Calculated properties

Q: What does r2SCAN give for Cs2K2Se [R-3m]?
A: The formation enthalpy is -0.72 eV/atom.

Q: What does an independent-particle absorption spectrum (r2SCAN, shifted to HSE06's gap) give for ordered Mg0.25Cd0.75SiP2 [Cc] (gap: HSE06, wavelength: 589, thickness: 500)?
A: The calculated energy of the absorption threshold above the fundamental gap is 0.46 eV, the refractive index at a wavelength of 589 nm is 3.23 and the optical anisotropy Δn (589 nm) is 0.059.

Q: What does PBEsol give for MgN6Ta2Ti3 [C2/m]?
A: The average volume per atom is 9.7 Å³ per atom.

Task: estimate the r2SCAN result for BOs3 [R-3c].
Answer: calculated Eg 0.00 eV

Q: What does r2SCAN give for B3NZr3 [R-3m] (spin-orbit: if heavy)?
A: The 300 K resistivity of 8-nm-wide square nanowires from r2SCAN, corrected for spin-orbit interaction where applicable is 47.5 μΩ-cm.

Task: estimate the r2SCAN result for MnFeCo4 [P3m1].
Answer: magnetization M 2.30 μB/atom

Q: What does r2SCAN give for CaCu2 [P63/mmc]?
A: The compression modulus is 67 GPa.

Task: estimate the G0W0 from r2SCAN result for SbSn3Te2 [Immm] (start: r²SCAN).
Answer: τe at 2 eV (G₀W₀) 17.9 fs, G0W0 electron inelastic mean free path at 2 eV 20.2 nm, τh at 2 eV (G₀W₀) 8.6 fs, G0W0 hole inelastic mean free path at 2 eV 7.4 nm and G0W0 electron inelastic mean free path at 5 eV 2.7 nm

Q: What does r2SCAN give for Be2AuAlO4 [P-3m1]?
A: The average volume per atom is 8.9 Å³ per atom.

Task: estimate the r2SCAN result for CoNi3Si8 [Pm-3m].
Answer: average volume per atom 12.8 Å³ per atom

Task: estimate the AMSET without the carriers' screening of phonons (r2SCAN's bands fitted to HSE06's, with spin-orbit coupling) result for As4Ca3Cu2Mg2 [P-3m1].
Answer: AMSET-calculated electron mobility μe at 300 K 95 cm² V⁻¹ s⁻¹, S (AMSET, ne = 10¹⁹ cm⁻³, T = 300 K) -308 μV/K, electron mobility μe at 300 K along the second-highest-mobility axis (AMSET) 132 cm² V⁻¹ s⁻¹, 1/τ_POP (electrons, pure crystal, 300 K) 43.2 per ps, fraction of electron scattering due to polar phonons in the pure crystal at 300 K 95 % and n-type electrical conductivity from AMSET at a carrier density of 10¹⁹ cm⁻³ and T = 300 K 104 S/cm

Task: estimate the r2SCAN result for tetragonal SFMO [I4/m].
Answer: density ρ 5.73 g/cm^3, decomposition energy (negative if stable) -8 meV atom⁻¹, cohesive energy (E_coh) 5.69 eV/atom and density of states at the Fermi level 0.17 per eV per atom
When it is measured, the density is 5714 kg/m³ (tetragonal double perovskite).